Calculated properties

[HSE06-D3(BJ)//r²SCAN+rVV10] Si(111):H (1 H per top Si), etch step (*Si)GeF3 + H2O(g) → *SiH + GeF3(OH)(g) (H2O breaking the last Ge-Si back bond), 1.15 nm² cell (remark: r2SCAN+rVV10 missed its lab check on barriers): activation barrier (from the adsorbed state) = 2.38 eV, transition-state energy (relative to the separated reactants) = 2.13 eV, reverse barrier (from the adsorbed products) = 1.78 eV, overall barrier (largest rise from any state to a later one, desorption included) = 2.38 eV
[r²SCAN+rVV10] SiO₂(101) surface (α-cristobalite) bearing 4.9 OH/nm² as single silanols, reaction O-SiMe3* + N2O → O-SiMe2(OMe)* + N2 (oxidant's insertion; following O-H* + SiMe3(NMe2) → O-SiMe3* + HNMe2; the grafted Si is bonded to one O of the surface), 1.63 nm² cell (remark: not checked against measurements): activation barrier (from the adsorbed state) = 2.66 eV, transition-state energy (relative to the separated reactants) = 2.35 eV, reverse barrier (from the adsorbed products) = 5.54 eV, overall barrier (largest rise from any state to a later one, desorption included) = 2.66 eV
[r²SCAN+rVV10] (2×1) phase of H-covered Si(001), reaction Si3H8(g) + H* → SiH3* + Si2H6(g) (exchange with a surface group; the molecule's Si atom gives one of its own H atoms to the leaving group, and takes the surface's) at a surface Ge atom next to Si, 2.36 nm² cell (remark: not checked against measurements): activation barrier (from the adsorbed state) = 1.78 eV, transition-state energy (relative to the separated reactants) = 1.37 eV, reverse barrier (from the adsorbed products) = 2.03 eV, overall barrier (largest rise from any state to a later one, desorption included) = 1.78 eV
[HSE06-D3(BJ)//r²SCAN+rVV10 with a ωB97M-V cluster correction] β-Si₃N₄(0001) surface with 6.0 OH groups and 6.0 NH groups per nm², etch step (*N)SiF3 + HF(g) → *NH + SiF4(g) (HF breaking the last Si-N back bond; once the site has reacted with 2 HF), 1.50 nm² cell (remark: r2SCAN+rVV10 missed its lab check on barriers; a higher saddle may lie on the way; the reference surface relaxed to a lower form; the surface is metastable, as it has a lower form): activation barrier (from the adsorbed state) = 1.07 eV, transition-state energy (relative to the separated reactants) = 0.46 eV, reverse barrier (from the adsorbed products) = 1.43 eV